silica, thin (001)-oriented layer, around 9 angstroms thick, outermost oxygen swapped out for selenium / PBE0@PBE / calculated band gap 4.33 eV
CrPt<sub>3</sub>Se<sub>8</sub>, free-standing 2D crystal / PBE (remark: not the ground state; doubtful) / electronic density of states near the Fermi level (within about 0.4 eV) 0.393 states/eV per atom / near-E<sub>F</sub> spin polarization 43.21 %
monoclinic LaAlTa<sub>2</sub>O<sub>8</sub> (space group Cm, No. 8) / r2SCAN / volume 14.4 Å^3/atom
CdZnO2 (space group P3m1) / PBE / heat of formation -1.16 eV atom⁻¹
monoclinic Sb<sub>4</sub>As<sub>3</sub>Br<sub>3</sub> (space group C2/m, No. 12) / PBE+D3(BJ) / mean interlayer distance 9.386 Å
ZnTiO<sub>2</sub>Cl<sub>2</sub>, Br<sub>Cl</sub> center (next to 2 Ti) in a sheet, 1 out of 8 / PBE / unit cell dimension a 3.383 Å / unit-cell edge length b 3.739 Å / thickness between the outermost atoms 5.584 Å / ⟨d⟩ from the doped site to its 2 NNs 2.622 Å / relative variation of the area per atom 0.512 %
trigonal NaSbTe<sub>2</sub> (space group P3m1, No. 156) / PET-OMAD-S (machine-learned potential) / volume 38.1 Å^3/atom
tetragonal titanium hydride, (101)-oriented surface, t<sub>film</sub> = 12.7 Å / LDA (remark: doubtful: it includes the strain energy of another functional's geometry) / surface energy per unit area 1.77 J/m2